Computed values

When the reaction BCl* → B* + Cl* on Ru(0001) is calculated with harmonic transition-state theory on rev-vdW-DF2 (remark: this method missed its lab check on barriers), the lg(k_fwd/s⁻¹) at 200 °C is 5.8, the lg(k_fwd/s⁻¹) at 300 °C is 6.9, the lg(k_fwd/s⁻¹) at 400 °C is 7.7 and the 300 °C reverse rate constant per site at unit coverages, log10(k/s⁻¹) is 4.5.